HZO (HfZrO4) (#7), migration of the boron interstitial, an ordered alloy, path: the lowest for long-range travel along one line, charge +3; PBEsol (remark: not checked against measurements); E_mig 0.69 eV
α-AlF3 (R-3c), interstitial Ti, with the pure elements as reservoirs; HSE06 (remark: a lower state may be missing; a hybrid suits this metal reservoir poorly; not checked against measurements); E_f(q = -1, E_F = E_VBM) 15.00 eV; E_f(q = -2, E_F = E_VBM) 25.00 eV
amorphous indium gallium zinc oxide with an atomic ratio of In:Ga:Zn = 2:1:3, O atom (bonded to 2 In and 1 Zn; to 2 In and 2 Zn without the defect; 3.67 Å from the defect) at interstitial H (charge -1; as H on metal; nearest metals Zn at 1.6 Å, Zn at 1.7 Å, In at 2.9 Å, In at 3.1 Å and Zn at 3.3 Å); r2SCAN (remark: such values missed their lab check; a learned potential made the glass; usually not the lowest form at this charge); electric quadrupole coupling constant C_Q of the O-17 nucleus -3.27 MHz; asymmetry η_Q of the quadrupole coupling tensor 0.76
Mo(CH3)Cl4 adsorbed on the Mo (321) facet; r²SCAN+rVV10//rev-vdW-DF2 (remark: the same calculation in rev-vdW-DF2 missed its lab check; some starts fell apart, so it may be short-lived); ΔE_form (ref. Mo(s), CH4(g), HCl(g), H2(g)) -6.14 eV
Ti(C2H5)Br3* + H* → TiBr3* + C2H6* on γ-TiAl(110) (Al termination); rev-vdW-DF2 (remark: this method puts whole depositions too far uphill); reaction energy E_rxn, non-interacting separate adsorbates 0.13 eV
gaseous SiO(OH), name: hydroxooxosilicon; ωB97M-V without VV10//ωB97X-D3(BJ); net dipole moment 2.81 D
amorphous indium gallium zinc oxide with an atomic ratio of In:Ga:Zn = 3:1:2, In atom (bonded to 5 O; 3.81 Å from the defect) at interstitial H (charge -1; as H on metal; nearest metals In at 1.7 Å, Ga at 1.9 Å, Zn at 2.9 Å, Ga at 3.0 Å and Ga at 3.2 Å); HSE06 on r²SCAN geometries (remark: such values missed their lab check, which had only other elements; a learned potential made the glass; usually not the lowest form at this charge); ¹¹⁵In quadrupolar coupling constant C_Q -142 MHz
bare Si(001)-(2×1) surface with rebonded SB steps, reaction GeCl2(g) → GeCl2* (addition to dangling bonds; the Ge atom bridges the two sites) at two neighbouring rebonded atoms at a step's foot (bare Si and bare Si), surface cell area 4.73 nm²; HSE06-D3(BJ)//r²SCAN+rVV10 (remark: not checked against measurements; a structure isn't fully relaxed; the steps were kept buckled, though a level form with spins is lower in some methods); reaction energy relative to the separated reactants -2.50 eV
In2O3 in the amorphous phase, O atom (neighbours In at 2.10 Å (which has 5 O), In at 2.21 Å (6 O), In at 2.21 Å (6 O); 2.48 Å from the defect) at an O vacancy (charge +2; the missing O was bonded to 3 In; nearest metals In at 2.5 Å, In at 2.7 Å, In at 2.8 Å, In at 2.9 Å and In at 3.6 Å); r²SCAN ΔSCF (remark: not checked against measurements; a learned potential made the glass; without the cell's charged background, about 0.2 eV higher per unit of positive charge); oxygen 1s core-level binding energy minus its mean value in the film without defects -0.54 eV
product complex in the MoOF3 + CH3F abstraction channel of the gas-phase MoOF4 + CH3 reaction, spin-1/2 state; ωB97M-V//ωB97X-D3(BJ) (remark: not checked against measurements); enthalpy minus the summed enthalpies of the isolated reactants, all at 298 K -115.4 kJ mol⁻¹
Cu2O(100) with 5.6 bridging OH per nm² (a model of copper's native oxide), tetraisopropoxohafnium adsorbed, 1.43 nm² cell, gas at 10 Pa; transition-state theory on rev-vdW-DF2//r²SCAN+rVV10 (remark: not checked against measurements; crowded by its periodic images; includes a rearrangement of the surface); log10(θ) at adsorption-desorption equilibrium for the intact molecule, 250 °C, reactions ignored -6.3
reaction AlCpCl2* → AlCpCl* + Cl* on Al-terminated RuAl(100); RPBE//rev-vdW-DF2; reaction barrier measured from the adsorbed reactant 0.37 eV; TS energy vs. gas-phase reactant -0.87 eV